Computed values

| Crystal | Space group | System | Theory | Remark | Result |
|---|---|---|---|---|---|
| reaction Rh(EtCp)(cod)* → Rh(cod)* + (EtCp)* on Rh(211) precovered with 7.9 NH per nm² | - | 1.78 nm² cell, cod: 1,5-cyclooctadiene | optB88-vdW//rev-vdW-DF2 | the same calculation in rev-vdW-DF2 missed its lab check on clean surfaces' barriers; only an estimate, as no saddle converged | activation energy (Ea) relative to the adsorbed reactant state 1.08 eV |
| interstitial C near the Si4O5N2/Si(001) interface | - | 0.7 Å into the Si from interface 2, bonded to 1 H + 3 Si at charge +2, bonded to 3 Si at charge -2 | HSE06 | one site in one model; the defect moves or rebonds away from this site | net spin magnetic moment in charge state +1 1 μB; nearest-neighbour distance of the C atom (C–H), q = +1 1.089 Å; Q(C) from IAO analysis, charge state +1 -0.98 e; largest atomic Hirshfeld spin population, on Si, charge state +1 0.27 μB |
| fluorinated m-ZrO2(-111), F areal density 18.0 × 10¹⁴ cm⁻² | - | reaction Zr(NMe2)2* + F* + HNMe2(g) → Zr(NMe2)3* + HF(g) at a top Zr atom (originally bonded to 6 F; already out on the surface, 6.4 Å from its lattice site), rebuilt surface geometry, in-plane cell area 1.33 nm² | RPBE//r2SCAN+rVV10 | not checked against measurements; includes a rearrangement of the surface; the last uptake includes an O atom's return to its site; the surface has many rebuilt forms, and lower ones may exist; the surface is metastable, as it has a lower form | reaction energy for uptake of the ligand 0.99 eV |
| a-GaZnO (Ga:Zn = 1:2) | - | Zn atom (bonded to 4 O; 2.66 Å from the defect) at interstitial H (charge -1; as a hydroxyl; nearest metals Zn at 2.3 Å, Zn at 2.4 Å, Zn at 2.4 Å, Zn at 2.7 Å and Ga at 2.9 Å) | r²SCAN | not checked against measurements; a learned potential made the glass; it may ionize in a larger cell; metals trap two of the electrons, and in HSE06 such forms are almost never as stable as charge +1; includes a lasting rearrangement of the glass; without the cell's charged background, about 0.2 eV higher per unit of positive charge; with the core hole its sign may differ | initial-state ΔBE(Zn 1s) vs. the Zn mean in the defect-free film -0.34 eV; initial-state contribution to the Zn 1s binding energy shift, referenced to the same atom with no defect present -0.03 eV |
| hydrolysis of SiF3-OSi(CH3)3 at the Si-O bond by H2O in water (cluster model of a silylated oxide or low-k film) | - | associative mechanism, in pure water, 3 extra water molecules treated explicitly | ωB97M-V/SMD//B3LYP-D4 | this method missed its lab check | Gibbs free energy of the product complex relative to the separated reactants at 25 °C 28.3 kJ mol⁻¹ |
| the reaction SiI3OC(CH3)(CHC(CH3)(O))* → SiI2OC(CH3)(CHC(CH3)(O))* + I* on Ni/Si-terminated NiSi(010) (axes b < a < c) | - | - | harmonic transition-state theory on RPBE//rev-vdW-DF2 | a lower, chelated state may have been missed; the barrier may be too low, as DFT didn't follow the whole path; it probably has a faster way to split; may include a sideways shift of the top layer, which this method favours | log10 of the forward rate coefficient in s⁻¹ at 200 °C 9.2; log10 of the forward rate coefficient in s⁻¹ at 300 °C 9.9; log10 of the forward rate coefficient in s⁻¹ at 400 °C 10.3 |
| additional gallium atom in the amorphous Y2O3 matrix | - | EF − E_VBM = Eg/2 | PBEsol on r2SCAN geometries | not checked against measurements; a learned potential made the glass | most stable charge state 3 e |
| non-crystalline SiBCN with 8 atom % H (represented by Si28B24N54C8H10) | - | reaction Si-C + CH3OH → Si-OCH3 + H-C of one molecule with one Si-C bond, single typical site: bond length 1.9 Å, Si under attack with 3 N and 1 C neighbors, departing C with 2 B and 2 Si neighbors and angles to the bond of 99°, 107° and 119° | rev-vdW-DF2 on r2SCAN+rVV10 geometries | barely checked against measurements; the glass is a bond-switching model; other bonds change too; this glass's gap and easiest reactions may be those of defects; probably about 0.2 eV too low, to judge by coupled cluster on molecules; the highest of 2 saddles; includes the molecule's move from another atom, where it may react more easily | activation energy relative to the molecule's lowest-energy state next to the bond 6.98 eV |
| gaseous Hf(NCO) | - | name: (isocyanato)hafnium | binary-encounter-Bethe (BEB) theory on G0W0 levels//ωB97X-D3(BJ) | not checked against measurements | σ_max (total electron-impact ionization) 11.0 Å²; electron energy at which the ionization cross section peaks 64 eV |
| an adatom of vanadium on free-standing monolayer 2H-MoS2 | - | - | rev-vdW-DF2 | such values missed their lab check | charge-state transition level (2+/+) referenced to the VBM -0.48 eV; charge-state transition level (2+/+) under the CBM 2.21 eV; (+2/+1) charge transition level relative to the vacuum level -6.64 eV; charge-state transition level (+/0) referenced to the VBM 0.68 eV; charge-state transition level (+/0) under the CBM 1.05 eV; (+1/0) charge transition level relative to the vacuum level -5.48 eV |
| KTaO3 | Pm-3m | cubic perovskite structure, in shear on (110) along [1-10], other stresses relaxed | r²SCAN | this method missed its lab check; in r2SCAN an instability sets in before the peak | ideal shear strength τ_max (first peak of true stress vs. strain) 32.4 GPa; ratio of ideal shear strength to shear modulus 0.169 |
| zinc-blende GaP | F-43m | O on P's site next to Zn on Ga's site, charge -1, spin 1/2, about Cs symmetry | HSE06 | this charge is never the stable one | combined contribution of all gallium atoms to the net spin magnetisation 0.57 electrons; combined contribution of all oxygen atoms to the net spin magnetisation 0.10 electrons; combined contribution of all phosphorus atoms to the net spin magnetisation 0.31 electrons; combined contribution of all zinc atoms to the net spin magnetisation 0.02 electrons |
| aqueous half-reaction [Fe(C10H12N2O8)(H2O)]⁻ + e⁻ ⇌ [Fe(C10H12N2O8)]²⁻ + H2O | - | ligand, in any protonation state: ethylenediaminetetraacetate | ωB97M-V/SMD//B3LYP-D4 with 12 explicit outer waters | the method's mean absolute error on like measurements is 0.19 V | standard potential E° vs. SHE 0.19 V |
| C | #227 | B_C at the ISF on the (111) plane, charge 0, carrier retained (heavily doped case), bulk site taken as zero | HSE06 on r2SCAN geometries (VASP) | not checked against measurements; the cell has little or no gap | E_seg (hexagonal stacking, 0.3 Å from the fault midplane) -0.207 eV; E_seg (hexagonal stacking, 1.8 Å from the fault midplane) -0.145 eV |
| SiO2 film on the Si(001) substrate | - | O atom (bonded to 2 Si at 1.60 to 1.67 Å with an angle of 156°; 3.5 Å from the defect's centre; 0.4 Å into the amorphous SiO2 from the interface) at a Si dangling bond (backed by three Si) (charge -1; 0.5 Å into the Si from the interface) in a stack | HSE06 | one small model of the interface | q_IAO(O) in the ground state -0.91 e |
| N(CH3)2 adsorbed on Al-terminated γ-TiAl(110) precovered with 17.5 Al per nm² | - | slab area 1.37 × 10⁻¹⁴ cm² per cell | rev-vdW-DF2 | - | net atoms-in-molecules (AIM) charge of the adsorbate -0.93 e; ΔΦ_ads -0.45 eV; harmonic ν_max of the adsorbate 2987 cm^-1 |
| Hf(CH3O)(MeCp)2N adsorbed on Hf/N-terminated HfN(100) | - | - | rev-vdW-DF2 | - | net atoms-in-molecules (AIM) charge of the adsorbate -1.29 e; work function change upon adsorption at one adsorbate per 1.54 nm² -0.10 eV; harmonic ν_max of the adsorbate 3165 cm^-1 |
| outward diffusion of F at the Cu(111) surface | - | the most weakly bound atom of an adsorbed layer of 5.9 F atoms/nm² (3 per cell), with the others left on the surface, from its most stable site up to 2.15 Å deep to that on the surface | r2SCAN+rVV10 + harmonic transition-state theory on rescaled rev-vdW-DF2 geometries and vibrations | not checked against measurements; a host atom moved far off its site; metastable, as a structure with another adatom moved lies lower; a lower route may have been missed; rough, as the saddle is mainly a motion of other atoms; the saddle leads to a state with another adatom moved | rate constant at 200 °C expressed as log₁₀(k/s⁻¹) 11.7; rate constant at 300 °C expressed as log₁₀(k/s⁻¹) 11.9; rate constant at 400 °C expressed as log₁₀(k/s⁻¹) 12.0 |
| a-InGaO (In:Ga = 2:1) | - | In atom (bonded to 6 O at 2.07 to 2.55 Å), undefected host, quenched structure no. 7 | r2SCAN with semicore states | such values missed their lab check, which had only other elements; a learned potential made the glass | C_Q (e²qQ/h) of ¹¹⁵In -297 MHz |
| zinc-blende BN | - | vacant B site, spin-polarized, total moment 1 μB at charge state -2 and 0 μB at charge state -3 | DD-r2SCAN | such barriers missed their lab check, and real ones can be far lower | Eb,n (classical, CC diagram, q = -2 before capture) 1.56 eV; Marcus activation energy for electron capture by the defect in charge state -2 1.85 eV |
| m-HfO2 | - | complex of N on the O site and Ti on the Hf site, charge 0, spin 1/2, on the O site with 3 Hf at a mean 2.08 Å, about C1 symmetry, nucleus: O with 1 Ti at 1.87 Å and 2 Hf at 2.12 to 2.19 Å, 2.65 Å from the atom with the most spin | PBEsol on HSE06 geometries | this charge is never the stable one | isotropic part of the ¹⁷O hyperfine tensor -10.4 MHz; axial component of the ¹⁷O hyperfine tensor, (A∥ − A_iso)/2 -12.1 MHz; quadrupolar coupling constant χ of oxygen-17 -1.20 MHz; spin density integrated over the atom's Voronoi cell 0.078 electrons |
| Zn impurity at the coincidence interface of (111)-oriented Cu and (0001)-oriented Ti | - | area per solute 0.66 nm², surface cell ratio 4:3, relative rotation 30°, residual Ti strain -0.6% / -0.6% | RPBE | the same calculation in r2SCAN missed its lab check; an idealized interface, with no sites tried inside the Ti; the conductor would break within itself first | Rice-Wang change in cleavage work per impurity atom (negative when embrittling), impurity left on the Cu side of the cleaved interface -0.19 eV |
| reaction Al(CH3CH(CH2)CH3)(EtCp)* → Al(EtCp)* + CH3CH(CH2)CH3* on Al-terminated Ni2Al3(10-11) | - | - | optB88-vdW//rev-vdW-DF2 | the same calculation in rev-vdW-DF2 missed its lab check; an adsorbate's ring lies on the surface, and has nearly left its metal | activation energy (Ea) relative to the adsorbed reactant state 0.62 eV |
| one additional C atom incorporated in an amorphous Ti42C17N41 matrix | - | results from individual cells averaged | r2SCAN on a learned potential's geometries | a learned potential made the glass; too high, as those sites weren't relaxed in DFT | median ΔE_site of the other sites above the global-minimum site 2.88 eV |
| the reaction SiH3OCH(CH3)2* → SiH2OCH(CH3)2* + H* on Si/Ti-terminated Ti5Si3(0001) | - | - | rev-vdW-DF2 | this method missed its lab check; the saddle has no imaginary mode on a rigid slab; the program warned about an electronic state; the barrier may be too low, as DFT didn't follow the whole path; it probably has a faster way to split; the saddle is mainly another motion than the bond's breaking | energy of the activated complex relative to the reactant in the gas phase -2.64 eV |
| bixbyite In2O3 | Ia-3 | Ga on In's site next to interstitial F, in its lowest form at each charge | DD-r2SCAN | not checked against measurements | charge-state transition level (0/−) referenced to the VBM 1.72 eV; pressure derivative of the (0/-1) level position above the valence-band maximum -8 meV/GPa; pressure coefficient of EC − ε(0/-1) 44 meV/GPa |
| CHCC on the Al-precovered (15.6 atoms nm⁻²), Al/Ir-terminated IrAl(110) surface | - | slab area 1.02 × 10⁻¹⁴ cm² per cell | r2SCAN+rVV10//rev-vdW-DF2 | the same calculation in rev-vdW-DF2 missed its lab check on clean surfaces; the surface itself rearranges | E_f (vs. CH4(g), H2(g)) 5.54 eV; E_ads − E_ads(clean surface), positive if weaker -0.09 eV |
| (100)-oriented β-ZrF4 surface | - | ligand transfer F* + AlCl(CH3)2 → CH3* + AlFCl(CH3), which hands CH3 to a top Zr atom (originally bonded to 6 F; already with 1 CH3 in place of as many F), periodic surface cell, 1.54 nm² in area | ωB97M-V//r2SCAN+rVV10 | not checked against measurements | adsorption energy before reaction (negative if bound) -1.73 eV; reaction energy to the adsorbed products, referenced to the separated reactants, excluding desorption -0.88 eV; reaction energy ΔE = E(separated products) − E(separated reactants), lowest-energy surface structure found 0.58 eV |
| clean iridium (111) surface | - | ordered monolayer of the alkyne C20H38 (R-C≡CH → RCC* + ½ H2, R = octadecyl) | BEEF-vdW on rev-vdW-DF2 geometries | this kind of calculation missed its lab check | optimal packing density among 3.93, 4.49 and 5.24 (lowest energy per molecule) 3.93 molecules/nm² |
| wurtzite GaN | P63mc | Cr on Ga's site, neutral, 3 unpaired electrons, 1e20 defects/cm³, averaged over directions | r2SCAN + T-matrix and Boltzmann transport | this method missed its lab check; leaves out scattering by the defect's spin or reorientation | lattice thermal conductivity reduction at 300 K 47 %; Δ(1/κ) at 300 K 3.7 m K/kW |
| Si at an Ni site in a-Ni60Nb40 | - | mean value over the sites sampled | RPBE on r2SCAN geometries | the same calculation in r2SCAN missed its lab check; a learned potential made the glass; only 2 sites gave a value; sites were chosen for an easy hop of the host's atom | relative activation energy for vacancy hopping vs Ni (barrier difference less binding) -0.08 eV |
| F on O's site in amorphous InGaZnO4 | - | at an O site originally bonded to Ga at 1.84 Å, Ga at 1.88 Å, Zn at 2.03 Å, Fermi level at the conduction band minimum, against ½F2 and ½O2 | DD-PBE0 | a learned potential made the glass; not checked against measurements; one site in one model; includes a lasting rearrangement of the glass | energy required to form the defect in charge state +1 -0.33 eV |